Simulation summary

SnGeO3 (space group C2/m), +1.5% biaxial strain in the (001) plane; PBE0@PBE; theoretical band-gap energy: 2.03 eV
RbNaO (rubidium sodium oxide) (space group P4/nmm, No. 129); PBE0@PBE; theoretical band-gap energy: 2.87 eV